First-principles data

Task: estimate the LAK on r²SCAN geometries result for an O atom (neighbours Ga at 1.82 Å (which has 3 O), Zn at 1.89 Å (4 O), In at 2.18 Å (6 O); 3.0 Å from the defect) at an O vacancy holding one H (charge 0; as H on metal; the missing O was bonded to 1 In, 1 Ga and 2 Zn; nearest metals Ga at 1.8 Å, Zn at 2.1 Å, In at 2.4 Å, Zn at 2.5 Å and Ga at 3.5 Å) in a-InGaZnO4 model prepared by cooling at 3 K/ps (remark: a learned potential made the glass; it may ionize in a larger cell; this form is never the stable one in HSE06).
Answer: net s spin on the atom (in its PAW sphere) 0.005 electrons and net p spin on the atom (in its PAW sphere) 0.063 electrons